Calculated properties

crystal	case	theory	remark	result
Si$_{0.5}$Ge$_{0.5}$(100) with OH on the Si atom and H on the Ge atom of every dimer, alternating sides along the row	band of the bend of OH bonded to Si (mixed with the Si-O stretch of OH bonded to Si; motion of the slab's own bonds; one mode per cell), computational cell 1.2 nm² in area	r2SCAN+rVV10	not checked against measurements; one random arrangement of the alloy	IR intensity per cell with the field normal to the surface 7.9 km/mol
clean (110) surface of molybdenum	band of the twist of NH2 bonded to two Mo (mixed with the wag of NH2 bonded to two Mo; the higher in wavenumber of 2 such; one mode per cell) at the reacting site after the step N2H4 → NH2* + NH2* (N2H4 dissociates at its N-N bond), computational cell 1.1 nm² in area	DFT (PBEsol)	not checked against measurements; the product may have lower forms	IR intensity per cell with the field normal to the surface 0.0 km/mol
bare W(110)	band of the symmetric W-C stretch of C bonded to Mo, O and three W (mixed with the skeletal bend at C bonded to Mo, O and three W; the higher in wavenumber of 2 such; one mode per cell) at the reacting site after the step Mo(CO)6 → Mo(CO)5* + CO*, 1.1 nm² cell	rev-vdW-DF2	not checked against measurements; the product may have lower forms	IR intensity per cell with the field normal to the surface 22 km/mol
hydroxylated m-HfO$_2$(001) surface at a bridging OH coverage of 7.6 nm⁻²	band of the bend of OH bonded to two Hf (the lower in wavenumber of 2 such; 3 modes per cell) at the reacting site before the step O-H* + O-MoO2Cl* → (O)2MoO2* + HCl (earlier: MoO2Cl2 binds at O-H and loses Cl as HCl), computational cell 1.1 nm² in area	rev-vdW-DF2	not checked against measurements	IR intensity per cell with the field normal to the surface 21 km/mol
amorphous Si$_3$N$_4$ surface terminated with 4.3 NH$_2$ and 4.3 NH groups per nm²	band of the bend of NH bonded to Hf and Si (one mode per cell) at the reacting site after the step N-H* + Hf(NMe2)4 → N-Hf(NMe2)3* + HNMe2, computational cell 1.2 nm² in area	DFT (PBEsol)	not checked against measurements; one small patch, and a learned potential made the glass; the product may have lower forms; rough, from few k-points	total in-plane IR intensity per cell (both components added) 320 km/mol
a-InGaZnO$_4$ (6.9 OH/nm²)	band of the O-H stretch of weakly hydrogen-bonded OH bonded to Ga and In (one mode per cell) at the reacting site after the step O-H* + Si2Cl6 → O-Si(SiCl3)Cl2* + HCl (SiCl3 = trichlorosilyl), computational cell 1.2 nm² in area	DFT (PBEsol)	not checked against measurements; one small patch, and a learned potential made the glass; the product may have lower forms; rough, from few k-points	total in-plane IR intensity per cell (both components added) 470 km/mol
4H-SiC(0001) with 1 ML of OH atop the surface Si atoms	band of the O-H stretch of hydrogen-bonded OH bonded to Si (7 modes per cell) at the reacting site before the step O-H* + Hf(NMe2)4 → O-Hf(NMe2)3* + HNMe2, computational cell 1.0 nm² in area	DFT (PBEsol)	not checked against measurements; an idealized termination; rough, from few k-points	total in-plane IR intensity per cell (both components added) 3100 km/mol
Q³ α-cristobalite SiO$_2$(101) surface (4.9 SiOH nm⁻²)	band of the Si-O stretch of OH bonded to Si (mixed with the bend of OH bonded to Si; the lower in wavenumber of 2 such; 2 modes per cell) at the reacting site after the step O-H* + SiMe3(OEt) → O-SiMe2(OEt)* + CH4, computational cell 1.6 nm² in area	DFT (PBEsol)	not checked against measurements; the product may have lower forms; rough, from few k-points	total in-plane IR intensity per cell (both components added) 200 km/mol
hydroxylated m-ZrO$_2$(-111) surface at a bridging OH coverage of 4.5 nm⁻²	band of the Hf-Cl stretch of Cl bonded to Hf (one mode per cell) at the reacting site after the step O-HfCl3* + H2O → O-HfCl2(OH)* + HCl (earlier: HfCl4 binds at O-H and loses Cl as HCl), computational cell 1.3 nm² in area	DFT (PBEsol)	not checked against measurements; the product may have lower forms; less sure, as it couples to atoms that were held; rough, from few k-points	total in-plane IR intensity per cell (both components added) 79 km/mol
NH$_2$/H-terminated AlN(10-10) (one NH$_2$ on each surface Al, one H on each surface N)	band of the N-H stretch of weakly hydrogen-bonded NH bonded to Al and Hf (one mode per cell) at the reacting site before the step N-H* + N-Hf(NH2)3* → (N)2Hf(NH2)2* + NH3 (earlier: HfCl4 binds at N-H and loses Cl as HCl, then NH3 replaces the grafted group's Cl with NH2, releasing HCl (three times)), computational cell 0.9 nm² in area	rev-vdW-DF2	not checked against measurements	IR intensity per cell with the field normal to the surface 2.9 km/mol
Si(111) with each topmost Si atom capped by a single OH group	band of the Si-O stretch of OH bonded to Si (4 modes per cell) at the reacting site after the step O-H* + SiMe3(NMe2) → O-SiMe3* + HNMe2, computational cell 1.2 nm² in area	rev-vdW-DF2	not checked against measurements; an idealized termination; the product may have lower forms	IR intensity per cell with the field normal to the surface 75 km/mol
pristine MgO(100)	band of the symmetric C-H stretch of CH3 bonded to Si (2 modes per cell) at the reacting site after the step SiMe3(NMe2) → SiMe3* + NMe2*, computational cell 1.4 nm² in area	r2SCAN+rVV10	not checked against measurements; the product may have lower forms	IR intensity per cell with the field normal to the surface 1.3 km/mol
clean (111) surface of iridium	band of the C-H stretch of CH bonded to two C and Co (5 modes per cell) at the reacting site after the step CoCp(CO)2 → Co(C5H5)(CO)* + CO*, computational cell 1.0 nm² in area	DFT (PBEsol)	not checked against measurements; the product may have lower forms	IR intensity per cell with the field normal to the surface 0.4 km/mol
hydroxylated h-La$_2$O$_3$(0001) slab carrying 10.0 OH groups per nm²	band of the bend of OH bonded to three La (the 3rd highest in wavenumber of 4 such; 2 modes per cell) at the reacting site before the step O-H* + HfCl4 → O-HfCl3* + HCl, computational cell 1.2 nm² in area	r2SCAN+rVV10	not checked against measurements; one of several forms of this termination	IR intensity per cell with the field normal to the surface 9.7 km/mol
bare Ru(0001)	band of the umbrella of CH3 bonded to Ru and Si (2 modes per cell) at the reacting site before the step Cl* + SiMe3* → SiMe3Cl (earlier: SiMe3Cl dissociates at its bond to Cl), 1.0 nm² cell	DFT (PBEsol)	not checked against measurements	IR intensity per cell with the field normal to the surface 6.0 km/mol
hydroxylated α-Al2O3(0001), with 15.3 bridging OH per nm²	band of the O-H stretch of OH bonded to Hf (one mode per cell) at the reacting site after the step O-H* + O-Hf(OH)3* → (O)2Hf(OH)2* + H2O (earlier: HfCl4 binds at O-H and loses Cl as HCl, then H2O replaces the grafted group's Cl with OH, releasing HCl (three times)), 1.4 nm² cell	DFT (PBEsol)	not checked against measurements; the product may have lower forms; rough, from few k-points	total in-plane IR intensity per cell (both components added) 7.7 km/mol
Ge(100)-(2×1), with one OH and one H on each dimer, and every OH on the same side of the row	band of the antisymmetric C-H stretch of CH3 bonded to N (the higher in wavenumber of 2 such; 3 modes per cell) at the reacting site after the step O-H* + Hf(NMe2)4 → O-Hf(NMe2)3* + HNMe2, 1.3 nm² cell	r2SCAN+rVV10	not checked against measurements; the product may have lower forms	IR intensity per cell with the field normal to the surface 5.0 km/mol
bare SnO$_2$(110) in the rutile structure	band of the skeletal bend at Sn bonded to six O (mixed with the Hf-O stretch of O bonded to Hf and three Sn; skeletal bend at Hf bonded to three Cl and three O; one mode per cell) at the reacting site after the step HfCl4 → HfCl3* + Cl*, computational cell 1.3 nm² in area	DFT (PBEsol)	not checked against measurements; the product may have lower forms; less sure, as it couples to atoms that were held; rough, from few k-points	total in-plane IR intensity per cell (both components added) 140 km/mol